Computed values

amorphous Si3N4 film surface with NH2 and NH site densities of 4.3 and 4.3 nm⁻², respectively, reaction N-H* + Ru(dmpd)2 → N-Ru(dmpd)* + Hdmpd (Ru(dmpd)2 = bis(2,4-dimethylpentadienyl)ruthenium), surface cell area 1.16 nm² | r2SCAN+rVV10 (remark: its edge-sharing tetrahedra may be unusually reactive; one patch of a glass that a learned potential made; the slab has a lower form) | Ru–N bond length of the newly formed bond in the product: 1.92 Å
AlN(0001) with θ(NH2) = 0.75 and θ(NH3) = 0.25 per top-layer Al atom, reaction Ru(tmm)(CO)3 → Ru(tmm)(CO)2* + CO (Ru(tmm)(CO)3 = tricarbonyl(trimethylenemethane)ruthenium), surface cell area 1.00 nm² | r2SCAN+rVV10 (remark: the polar slab has an unscreened field) | Ru–N bond length of the newly formed bond in the product: 2.45 Å
NH-terminated TiN(111) (a full NH monolayer on the sites of the next N layer), reaction N-H* + Ru(EtCp)2 → N-Ru(EtCp)* + EtCpH (Ru(EtCp)2 = bis(ethylcyclopentadienyl)ruthenium), surface cell area 0.93 nm² | r2SCAN+rVV10 | Ru–N bond length of the newly formed bond in the product: 2.05 Å